First-principles data

rev-vdW-DF2 run on solid Os(C7H7O)(C5H5) (C7H7O has SMILES CC([O-])=C1C=CC=C1), molecular crystal, space group P21/c, 4 formula units per primitive cell, hypothetical packing copied from the Ru analogue finished: mean Os-C bond length = 2.200 Å, shortest intermolecular O-H contact = 2.34 Å, shortest intermolecular C-H contact = 2.71 Å, shortest intermolecular H-H contact = 2.19 Å, shortest intermolecular Os-C contact = 4.19 Å